Crystal; Symmetry; Case; Theory; Mean atomic volume [Å³ per atom]
rhombohedral Cd4HgS4Se; #160; -; r2SCAN; 26
triclinic Ti4Ta4CrMo; #2; (001)-plane biaxial strain: -3.6%; PBEsol; 16